Calculated properties

[HSE06@PBE] ordered K₀.₈Na₀.₂Cl [No. 87], (0 0 1) facet, film 12.3 angstroms in thickness: E_vac − E_CBM = 1.0 eV
[HSE06] MoTe₂, 2D sheet: E_vac − E_CBM = 3.5 eV
[PBE] NbNO [I41md], (100) surface, 7.8 Å film: E_vac − E_CBM = 4.9 eV
[LDA] MgCdS2 [R3m], (11-20) surface, 6.1 Å film: E_vac − E_CBM = 3.9 eV
[HSE06@PBE] Zn₃SSe₂ [No. 156], (112̄0) facet, film 6.0 angstroms in thickness: E_vac − E_CBM = 3.5 eV
[r2SCAN+D3(BJ)] Ge₅SiAsP₅ [No. 8], 2D sheet, 2 monolayers (remark: doubtful): E_vac − E_CBM = 4.2 eV
[r2SCAN] ordered Mg₀.₅Zn₀.₅O [No. 166], (112̄0) facet, film 7.5 angstroms in thickness: E_vac − E_CBM = 3.7 eV
[PBEsol] β-LiAsSe₂, (0 1 0) facet, film 13.5 angstroms in thickness: E_vac − E_CBM = 4.6 eV
[r2SCAN+rVV10] Al₂ScInO₆ [No. 14], (0 1 0) facet, film 5.1 angstroms in thickness: E_vac − E_CBM = 3.6 eV
[PBE] LaYV2O8 [I-4m2], (100) surface, 7.3 Å film: E_vac − E_CBM = 4.0 eV
[PW91] low cristobalite (SiO₂), (0 0 1) facet, film 7.1 angstroms in thickness: E_vac − E_CBM = 4.0 eV; vs measured: SiO2 (amorphous): electron affinity = 0.9 eV (298 K)
[rev-vdW-DF2] GeSb₂Se₂Te₂ [No. 160], 2D sheet, 1L (remark: doubtful): E_vac − E_CBM = 5.1 eV
[LDA] PbSe [No. 63], 2D sheet, 1L: E_vac − E_CBM = 3.5 eV; vs measured: PbSe (Fm-3m): electron affinity = 4.2 eV
[PBE+D3(BJ)] LaOBiS₂ [No. 129], 2D sheet, 1L: E_vac − E_CBM = 4.2 eV
[HSE06@PBE] PtRb₂C₂ [No. 164], (112̄0) facet, film 11.0 angstroms in thickness: E_vac − E_CBM = 1.2 eV
[PBE0] tetragonal YPO₄, (1 1 0) facet, film 9.7 angstroms in thickness: E_vac − E_CBM = 1.7 eV
[PBE0@PBE] AgCl, (001) film, about 11 Å thick, with K for the outermost Ag: E_vac − E_CBM = 0.8 eV
[PBE0@PBE] ordered GeS₀.₅Se₀.₅ [No. 11], 2D sheet, 3 monolayers: E_vac − E_CBM = 3.1 eV
[r2SCAN] Al₂NP [No. 156], (112̄0) facet, film 6.9 angstroms in thickness: E_vac − E_CBM = 3.5 eV
[HSE06@PBE] InSb, thin (110)-oriented layer, ca. 9 Å thick, outermost antimony exchanged for arsenic: E_vac − E_CBM = 4.1 eV
[LDA] ordered Sc₀.₇₅Al₀.₂₅N [No. 12], (0 1 0) facet, film 7.7 angstroms in thickness: E_vac − E_CBM = 3.3 eV
[PBE] Hg2P3Cl [C2/c], (001) surface, 7.5 Å film: E_vac − E_CBM = 5.2 eV
[HSE06@PBE] Sn3Se2S4 [P-1], sheet, 2 layers: E_vac − E_CBM = 5.0 eV
[r2SCAN] ordered In₀.₅Ga₀.₂₅Al₀.₂₅P [No. 8], (0 1 0) facet, film 6.0 angstroms in thickness: E_vac − E_CBM = 4.7 eV